Simulation summary

phosphorus tribromide (PBr3) in P63 / r2SCAN+D3(BJ) (remark: doubtful) / average electron effective mass: 1.22 m0
TiPtS2Se2 in P2/m / optB88-vdW (remark: doubtful: the gap is so narrow that the bands may be inverted) / average electron effective mass: 1.25 m0
Mg4ZnO5 in Immm, on the lattice of Mg4CdO5 / PBE / average electron effective mass: 0.28 m0
Sc2GaAlSe6 in R3 / LDA / average electron effective mass: 0.53 m0
ordered Ge0.5Sn0.25Si0.25O2 in Pmmm / r2SCAN / average electron effective mass: 0.27 m0
Pb2F3Cl in R3m / PBE / average electron effective mass: 0.83 m0
Ga2B2N3As in Pmm2 / LDA / average electron effective mass: 0.51 m0
lead indium oxide Pb3In2O6 in I4/mmm / AM05 (remark: doubtful) / average electron effective mass: 0.62 m0
h-boron nitride in P63/mmc, 1.5 GPa / GFN1-xTB (tight binding) / average electron effective mass: 0.59 m0
rhombohedral perovskite lanthanum aluminum oxide, uniaxially strained by +2.25% along [11-20] / PBE / average electron effective mass: 0.71 m0
PbSiCl6 in P312 / r2SCAN / average electron effective mass: 1.34 m0
zinc metastannate (ZnSnO3) in R-3, using the ZnGeO3 cell parameters / LDA / average electron effective mass: 0.24 m0
Sn2Ge2SeS2Te in Pm, +1.6% uniaxial strain along [001] / rev-vdW-DF2 / average electron effective mass: 0.48 m0
hexagonal caesium cadmium bromide, uniaxially strained by -0.5% along [0001] / r2SCAN / average electron effective mass: 0.33 m0
cesium lithium vanadium sulfide Cs2LiVS4 in Fddd, uniaxially strained by +2.4% along [010] / GLLB-SC / average electron effective mass: 1.83 m0
Y6ScGaN8 in C2/m / RPBE / average electron effective mass: 0.21 m0
copper bismuth oxide CuBiO2 in P3m1 / mBJ / average electron effective mass: 3.76 m0
anatase titania, -1.2% equibiaxial strain in (001) / r2SCAN / average electron effective mass: 0.65 m0 [lab value: unstrained TiO2 (anatase, I41/amd): electron mass = 1 m_e (single crystal)]
ordered Ga0.25Al0.75N in P-43m / revTPSS (remark: doubtful: the result may have an error that comes from the set-up or the analysis) / average electron effective mass: 0.34 m0
Al2AsSb in P-4m2, -2% uniaxial strain along [100] / LDA / average electron effective mass: 0.17 m0
cadmium metastannate (CdSnO3) in Cm, +1% equibiaxial strain in (100) / PBE / average electron effective mass: 0.10 m0
Hf3ZrS6Se2 in Pm, +4.5% biaxial strain in the (001) plane, other dimensions held / optB86b-vdW / average electron effective mass: 0.64 m0
moissanite-6H (silicon carbide), +2% equibiaxial strain in (0001) / PBE (remark: doubtful: the result may have an error that comes from the set-up or the analysis) / average electron effective mass: 0.45 m0 [lab value: unstrained SiC (6H, P63mc): electron mass = 0.61 m_e]
gallium scandium aluminum oxide GaScAl2O6 in Imm2 / PBEsol / average electron effective mass: 0.50 m0
WMoSSe3 in Pmn21 / PBE+D3(BJ) (remark: doubtful) / average electron effective mass: 0.51 m0
Ruddlesden-Popper strontium orthotitanate, 8 GPa / GLLB-SC (remark: doubtful) / average electron effective mass: 0.74 m0
silicon dioxide (SiO2) in Pna21, uniaxially strained by +3% along [001] / PBE / average electron effective mass: 0.56 m0 [lab value: SiO2 (amorphous): electron mass = 0.5 m_e (film, tunnelling effective mass, thermally grown thin oxide, Fowler-Nordheim tunnelling)]
ordered Ba0.75Sr0.25O in Pm-3m, uniaxially strained by +1.5% along [001] / PBE / average electron effective mass: 0.52 m0
cesium yttrium mercury selenide CsYHgSe3 in Cmcm, -1% equibiaxial strain in (001) / LDA / average electron effective mass: 0.20 m0
ordered YSc0.5Ga0.5N2 in R-3m, uniaxially strained by -3% along [1-100] / PBEsol (remark: doubtful) / average electron effective mass: 0.28 m0
CsKH6SnO6 in R3 / PBE / average electron effective mass: 0.44 m0
ordered Sn0.5Ge0.5O in P4/nmm / LDA / average electron effective mass: 0.24 m0